Calculated properties

[r²SCAN] hexagonal C1 Sb1 Ti1 Zr1 (space group P-6m2): mean Bader charge (Zr) = 1.60 e, mean Bader charge (Ti) = 1.53 e, mean Bader charge (C) = -2.14 e, mean Bader charge (Sb) = -0.99 e
[r²SCAN] Ca5Mg4Zn (space group P4/mmm): mean Bader charge (Ca) = 1.22 e, mean Bader charge (Mg) = -1.13 e, mean Bader charge (Zn) = -1.56 e
[r²SCAN] cubic Sc-Fe-Rh compound ScFeRh2 (space group Fm-3m): mean Bader charge (Sc) = 1.59 e, mean Bader charge (Fe) = 0.52 e, mean Bader charge (Rh) = -1.05 e
[r²SCAN] AuInP2 (space group C2/m): mean Bader charge (Au) = -0.47 e, mean Bader charge (In) = 0.74 e, mean Bader charge (P) = -0.14 e
[r²SCAN] monoclinic Ta-Pd-Cu compound TaPd2Cu2 (space group C2/m): mean Bader charge (Ta) = 1.48 e, mean Bader charge (Pd) = -0.62 e, mean Bader charge (Cu) = -0.11 e
[r²SCAN] orthorhombic Ag-Au-In compound Ag5Au2In (space group Pbam): mean Bader charge (Ag) = 0.06 e, mean Bader charge (Au) = -0.48 e, mean Bader charge (In) = 0.65 e
[r²SCAN] tetragonal Ta-W-Rh compound TaWRh6 (space group P4/mmm): mean Bader charge (Ta) = 1.59 e, mean Bader charge (W) = 1.12 e, mean Bader charge (Rh) = -0.45 e
[r²SCAN] monoclinic ordered Ta0.5Nb2.5C2 (space group C2/m): mean Bader charge (Ta) = 1.98 e, mean Bader charge (Nb) = 1.14 e, mean Bader charge (C) = -1.92 e
[r²SCAN] orthorhombic BaAg2GaS4 (barium silver gallium sulfide) (space group I222): mean Bader charge (Ag) = 0.45 e, mean Bader charge (Ba) = 1.51 e, mean Bader charge (Ga) = 1.31 e, mean Bader charge (S) = -0.93 e
[r²SCAN] TbB3O6 (space group C2/c): mean Bader charge (Tb) = 2.32 e, mean Bader charge (B) = 2.44 e, mean Bader charge (O) = -1.61 e
[r²SCAN] monoclinic C3 Cr2 Nb4 P3 (space group C2/c): mean Bader charge (Nb) = 1.61 e, mean Bader charge (Cr) = 1.16 e, mean Bader charge (C) = -1.76 e, mean Bader charge (P) = -1.16 e
[r²SCAN] tetragonal Hf-Pd-Al-Bi compound Hf2Pd2AlBi (space group I-42d): mean Bader charge (Hf) = 1.67 e, mean Bader charge (Pd) = -2.10 e, mean Bader charge (Al) = 1.28 e, mean Bader charge (Bi) = -0.43 e
[r2SCAN+rVV10] rhombohedral NaAg2YCl6 (sodium silver yttrium chloride) (space group R3): mean Bader charge (Na) = 0.88 e, mean Bader charge (Ag) = 0.62 e, mean Bader charge (Y) = 2.19 e, mean Bader charge (Cl) = -0.72 e
[r2SCAN+rVV10] SrLa2Se3 (space group Immm): mean Bader charge (Sr) = 1.42 e, mean Bader charge (La) = 1.58 e, mean Bader charge (Se) = -1.53 e
[r²SCAN] monoclinic La5 N1 O2 S4 (space group C2/m): mean Bader charge (La) = 1.96 e, mean Bader charge (O) = -1.36 e, mean Bader charge (N) = -1.71 e, mean Bader charge (S) = -1.34 e
[r²SCAN] monoclinic TiTaNb2C4 (titanium tantalum niobium carbide) (space group P2/m): mean Bader charge (Ti) = 1.78 e, mean Bader charge (Ta) = 2.05 e, mean Bader charge (Nb) = 1.85 e, mean Bader charge (C) = -1.88 e